Calculated properties

1. Hf2TeSe in Pc: PBEsol transverse speed of sound in a polycrystal 2.381 km/s, elastic Debye temperature 286.8 K
2. tetragonal LuInP2O8 in I-4m2: PBEsol transverse speed of sound in a polycrystal 3.377 km/s, elastic Debye temperature 501.3 K